Crystal & Space group & Method & Result \\
\hline
Hf$_{4}$AuC$_{2}$S & P$\bar{6}$m2 & DFT-r2SCAN & lattice constant a 3.333 angstrom; lattice parameter c 13.00 angstrom \\
NiSiSe & Pca21 & DFT-r2SCAN & lattice constant a 5.680 angstrom; unit-cell parameter b 5.755 angstrom; lattice parameter c 5.645 angstrom; calculated density 5.966 g/cm³; average nearest-neighbor distance 2.327 angstrom; separation of the closest pair of atoms 2.304 angstrom \\